Simulation summary

[transition-state theory on rev-vdW-DF2//r²SCAN+rVV10] bare Ru(0001) slab, reaction Hf(NMe2)4 → Hf(NMe2)3* + NMe2* (Hf(NMe2)4 = tetrakis(dimethylamido)hafnium) at a full inhibitor layer of butyltrihydroxysilane (bound by Si(nBu)(OH)3 → SiC4H11O3* + ½ H2; 5.1 per nm²), at a gas pressure of 10 Pa, in a 1.57 nm² simulation cell (remark: not checked against measurements; a surface atom is drawn up, over an unknown barrier; from a constrained structure, not a true saddle; includes a rearrangement of the surface; its electronic state is in doubt; the final products' energy is unknown; the inhibitors move aside, over an unknown barrier; with estimated vibrations): log10(r_net / s⁻¹) per site at 150 °C, competing reactions neglected = -82.3, log10(r_net / s⁻¹) per site at 250 °C, competing reactions neglected = -67.8, log10(r_net / s⁻¹) per site at 350 °C, competing reactions neglected = -58.0
[transition-state theory on rev-vdW-DF2//r²SCAN+rVV10] bare cubic TaN(100), distorted, reaction C4H12NSi* → CH3* + C3H9NSi* at a full inhibitor layer of bis(dimethylamino)dimethylsilane (bound by SiMe2(NMe2)2 → SiC4H12N* + C2H6N*; 1.3 per nm²), 1.54 nm² cell (remark: r2SCAN+rVV10 missed its lab check on layers' densities and losses; a structure isn't fully relaxed; faster ways of decomposing weren't searched; its electronic state is in doubt; the ideal slab's distortion is peculiar to this cell; the product can fall back, so it assumes a further step that takes 1 s; the products may lie far above their lowest places; with estimated vibrations): log10(r_net / s⁻¹) per site at 150 °C, competing reactions neglected = -5.4, log10(r_net / s⁻¹) per site at 250 °C, competing reactions neglected = -4.4, log10(r_net / s⁻¹) per site at 350 °C, competing reactions neglected = -3.8, log10(r_net / s⁻¹) per site at 450 °C, competing reactions neglected = -3.4
[transition-state theory on optB88-vdW//r²SCAN+rVV10] dimerized Ge(100)-(2×1) surface saturated with one H atom per dimer atom, reaction Ge-H* + SiHCl3 → Ge-Cl* + SiH2Cl2, at a gas pressure of 10 Pa, in a 1.28 nm² simulation cell (remark: r2SCAN+rVV10 missed its lab check on sticking probabilities): log10(r_net / s⁻¹) per site at 150 °C, competing reactions neglected = -9.9, log10(r_net / s⁻¹) per site at 250 °C, competing reactions neglected = -7.9, log10(r_net / s⁻¹) per site at 350 °C, competing reactions neglected = -6.6, log10(r_net / s⁻¹) per site at 450 °C, competing reactions neglected = -5.6
[transition-state theory on optB88-vdW//r²SCAN+rVV10] silicon (100)-(2×1) surface in which every dimer carries one NH2 group and one hydrogen atom (NH2 always on the same side of the row), reaction Si-H* + Ru(tmm)(CO)3 → Si-Ru(CO)3(tmm·H)* (Ru(tmm)(CO)3 = tricarbonyl(trimethylenemethane)ruthenium) at a full inhibitor layer of butanethiol (bound by BuSH + NH2* → C4H9S* + NH3; 3.4 per nm²), at a gas pressure of 10 Pa, in a 1.18 nm² simulation cell (remark: not checked against measurements; an unconfirmed saddle; the product can fall back, so it assumes a further step that takes 1 s; with estimated vibrations): log10(r_net / s⁻¹) per site at 150 °C, competing reactions neglected = -16.6, log10(r_net / s⁻¹) per site at 250 °C, competing reactions neglected = -16.1, log10(r_net / s⁻¹) per site at 350 °C, competing reactions neglected = -15.9
[transition-state theory on optB88-vdW//r²SCAN+rVV10] (001)-oriented monoclinic HfO2 with an aminated surface of 3.8 NH2 bridges and 3.8 OH bridges per nm², reaction O-H* + HfCl4 → O-HfCl3* + HCl at a full inhibitor layer of butanethiol (bound by BuSH + NH2* → C4H9S* + NH3; 3.8 per nm²), less one molecule per cell,, at a gas pressure of 10 Pa, in a 1.06 nm² simulation cell (remark: not checked against measurements; no saddle was found; the products lie above the transition state; the slab has a lower form; with estimated vibrations): log10(r_net / s⁻¹) per site at 150 °C, competing reactions neglected = -2.8, log10(r_net / s⁻¹) per site at 250 °C, competing reactions neglected = 0.9, log10(r_net / s⁻¹) per site at 350 °C, competing reactions neglected = 3.3
[transition-state theory on optB88-vdW//r²SCAN+rVV10] disordered RuO2 layer on Ru(0001), with 3.8 OH per nm² (a model of ruthenium's native oxide), reaction Ru(tmm)(CO)3 → Ru(tmm)(CO)2* + CO (Ru(tmm)(CO)3 = tricarbonyl(trimethylenemethane)ruthenium) at a full inhibitor layer of pyridine (bound by pyridine → pyridine*; 1.9 per nm²), 1.57 nm² cell, gas at 10 Pa (remark: not checked against measurements; from a constrained structure, not a true saddle; its electronic state is in doubt; one patch of a glass that a learned potential made; the reference layer relaxed to a lower form; the true top may be higher; with estimated vibrations): log10(r_net / s⁻¹) per site at 150 °C, competing reactions neglected = -6.1, log10(r_net / s⁻¹) per site at 250 °C, competing reactions neglected = -4.9, log10(r_net / s⁻¹) per site at 350 °C, competing reactions neglected = -4.3
[transition-state theory on optB88-vdW//r²SCAN+rVV10] β-Si3N4(0001) terminated with 6.0 Cl/nm² and 6.0 NH/nm², reaction Cl* + Hf(NMe2)4 → NMe2* + HfCl(NMe2)3 (Hf(NMe2)4 = tetrakis(dimethylamido)hafnium), at a gas pressure of 10 Pa, in a 1.50 nm² simulation cell (remark: r2SCAN+rVV10 missed its lab check on sticking probabilities): log10(r_net / s⁻¹) per site at 150 °C, competing reactions neglected = -22.9, log10(r_net / s⁻¹) per site at 250 °C, competing reactions neglected = -19.8, log10(r_net / s⁻¹) per site at 350 °C, competing reactions neglected = -17.7, log10(r_net / s⁻¹) per site at 450 °C, competing reactions neglected = -16.1
[transition-state theory on rev-vdW-DF2//r²SCAN+rVV10] bare Co(0001) slab, reaction C4H10O3P* + H2O → BuPO3H2 + OH* at a full inhibitor layer of butylphosphonic acid (bound by BuPO3H2 → PC4H10O3* + ½ H2; 5.4 per nm²), at a gas pressure of 10 Pa, in a 1.47 nm² simulation cell (remark: r2SCAN+rVV10 missed its lab check on layers' densities and losses; a lower path may exist; a structure isn't fully relaxed; the loss may only thin the layer): log10(r_net / s⁻¹) per site at 150 °C, competing reactions neglected = -10.5, log10(r_net / s⁻¹) per site at 250 °C, competing reactions neglected = -8.5, log10(r_net / s⁻¹) per site at 350 °C, competing reactions neglected = -7.0, log10(r_net / s⁻¹) per site at 450 °C, competing reactions neglected = -6.0
[transition-state theory on rev-vdW-DF2//r²SCAN+rVV10] bare Cu(111) slab, reaction Ru(acac)3 → C15H20O6Ru* + H* (by C-H scission; Ru(acac)3 = tris(acetylacetonato)ruthenium), at a gas pressure of 10 Pa, in a 1.48 nm² simulation cell (remark: this method missed its lab check on sticking probabilities; a lower, reacted state exists; assumes that the H is carried off; with estimated vibrations): log10(r_net / s⁻¹) per site at 150 °C, competing reactions neglected = -7.5, log10(r_net / s⁻¹) per site at 250 °C, competing reactions neglected = -6.9, log10(r_net / s⁻¹) per site at 350 °C, competing reactions neglected = -6.5, log10(r_net / s⁻¹) per site at 450 °C, competing reactions neglected = -6.2
[transition-state theory on r²SCAN+rVV10] methylated a-SiO2 (SiOCH model) with 2.8 Si-CH3 and 1.4 OH per nm², reaction O-H* + NiCp2 → O-Ni(C5H5)* + CpH (NiCp2 = bis(cyclopentadienyl)nickel) at a full inhibitor layer of (dimethylamino)trimethylsilane (bound by SiMe3(NMe2) + H* → SiC3H9* + C2H7N; 0.7 per nm²), at a gas pressure of 10 Pa, in a 1.45 nm² simulation cell (remark: not checked against measurements; one patch of a glass that a learned potential made; the slab may have a lower form; with estimated vibrations): log10(r_net / s⁻¹) per site at 150 °C, competing reactions neglected = -11.7, log10(r_net / s⁻¹) per site at 250 °C, competing reactions neglected = -9.6, log10(r_net / s⁻¹) per site at 350 °C, competing reactions neglected = -8.1
[transition-state theory on rev-vdW-DF2//r²SCAN+rVV10] bare W(110) slab, reaction Hf(NMe2)4 → C8H23HfN4* + H* (by C-H scission; Hf(NMe2)4 = tetrakis(dimethylamido)hafnium) at a full inhibitor layer of imidazole (bound by imidazole → C3H3N2* + ½ H2; 6.1 per nm²), less one molecule per cell,, at a gas pressure of 10 Pa, in a 1.48 nm² simulation cell (remark: not checked against measurements; a product has no bond to the surface, and might desorb; assumes that the H is carried off; the inhibitors move aside, over an unknown barrier; with estimated vibrations): log10(r_net / s⁻¹) per site at 150 °C, competing reactions neglected = -16.8, log10(r_net / s⁻¹) per site at 250 °C, competing reactions neglected = -14.9, log10(r_net / s⁻¹) per site at 350 °C, competing reactions neglected = -13.6
[transition-state theory on rev-vdW-DF2//r²SCAN+rVV10] bare TiN(100), reaction [C4H9S]* + AlH3(NMe3) → H* + [C4H9S]AlH2(NMe3) (AlH3(NMe3) = trihydrido(trimethylamine)aluminium) at a full inhibitor layer of butanethiol (bound by BuSH → C4H9S* + ½ H2; 5.6 per nm²), less one molecule per cell,, 1.78 nm² cell, gas at 10 Pa (remark: not checked against measurements; from a constrained structure, not a true saddle; its electronic state is in doubt; the products lie above the transition state; the reference layer relaxed to a lower form; the separated products may be too high; the top may be a constrained point on the way into the layer; with estimated vibrations): log10(r_net / s⁻¹) per site at 150 °C, competing reactions neglected = -4.9, log10(r_net / s⁻¹) per site at 250 °C, competing reactions neglected = -3.6, log10(r_net / s⁻¹) per site at 350 °C, competing reactions neglected = -3.0
[transition-state theory on optB88-vdW//r²SCAN+rVV10] hydroxylated wurtzite ZnO(0001), with 5.6 bridging OH per nm², reaction O-H* + Ru(EtCp)2 → O-Ru(EtCp)* + EtCpH (Ru(EtCp)2 = bis(ethylcyclopentadienyl)ruthenium), 1.08 nm² cell, gas at 10 Pa (remark: r2SCAN+rVV10 missed its lab check on sticking probabilities; a higher saddle may lie on the way; the polar slab has an unscreened field): log10(r_net / s⁻¹) per site at 150 °C, competing reactions neglected = -9.3, log10(r_net / s⁻¹) per site at 250 °C, competing reactions neglected = -6.8, log10(r_net / s⁻¹) per site at 350 °C, competing reactions neglected = -5.7, log10(r_net / s⁻¹) per site at 450 °C, competing reactions neglected = -5.0
[transition-state theory on rev-vdW-DF2//r²SCAN+rVV10] amorphous WO3 with 4.1 OH per nm² (a model of tungsten's native oxide), carrying the product of O-H* + Mo(cht)(CO)3 → O-Mo(CO)3(cht·H)*, reaction Mo(CO)3(cht·H)* + H2 → MoH(CO)3* + cht·H2, at a gas pressure of 10 Pa, in a 1.46 nm² simulation cell (remark: not checked against measurements; a higher saddle may lie on the way; one patch of a glass that a learned potential made; other bonds change too; the precursor's own reaction is doubtful): log10(r_net / s⁻¹) per site at 150 °C, competing reactions neglected = -11.2, log10(r_net / s⁻¹) per site at 250 °C, competing reactions neglected = -8.6, log10(r_net / s⁻¹) per site at 350 °C, competing reactions neglected = -6.8, log10(r_net / s⁻¹) per site at 450 °C, competing reactions neglected = -5.5
[transition-state theory on rev-vdW-DF2//r²SCAN+rVV10] bare Mo(110) slab, reaction [C3H4F3S]* + MoO2Cl2 → Cl* + [C3H4F3S]MoO2Cl* at a full inhibitor layer of CF3C2H4SH (bound by CF3C2H4SH → C3H4SF3* + ½ H2; 5.9 per nm²), less one molecule per cell,, at a gas pressure of 10 Pa, in a 1.54 nm² simulation cell (remark: not checked against measurements; from a constrained structure, not a true saddle; the reference layer relaxed to a lower form; the separated products may be too high; the top may be a constrained point on the way into the layer; with estimated vibrations): log10(r_net / s⁻¹) per site at 250 °C, competing reactions neglected = -10.8, log10(r_net / s⁻¹) per site at 400 °C, competing reactions neglected = -8.5, log10(r_net / s⁻¹) per site at 550 °C, competing reactions neglected = -7.0
[transition-state theory on rev-vdW-DF2//r²SCAN+rVV10] OH-terminated amorphous Al2O3 (7.2 OH nm⁻²), reaction O-H* + SiH4 → O-SiH3* + H2, at a gas pressure of 10 Pa, in a 1.11 nm² simulation cell (remark: this method missed its lab check on sticking probabilities; a higher saddle may lie on the way; an unconfirmed saddle; an upper limit; from a constrained structure, not a true saddle; includes a surface proton's move; one patch of a glass that a learned potential made; other bonds change too; the slab has a lower form): log10(r_net / s⁻¹) per site at 450 °C, competing reactions neglected = -1.5
[transition-state theory on HSE06-D3(BJ)//r²SCAN+rVV10] wurtzite CoO(0001) with 5.7 bridging OH per nm² (a model of native cobalt oxide), reaction O-H* + Mo(NtBu)2(NMe2)2 → O-Mo(NtBu)2(NMe2)* + HNMe2 (Mo(NtBu)2(NMe2)2 = bis(tert-butylimido)bis(dimethylamido)molybdenum), at a gas pressure of 10 Pa, in a 1.40 nm² simulation cell (remark: r2SCAN+rVV10 missed its lab check on sticking probabilities): log10(r_net / s⁻¹) per site at 150 °C, competing reactions neglected = 4.2, log10(r_net / s⁻¹) per site at 250 °C, competing reactions neglected = 4.1, log10(r_net / s⁻¹) per site at 350 °C, competing reactions neglected = 4.1, log10(r_net / s⁻¹) per site at 450 °C, competing reactions neglected = 3.8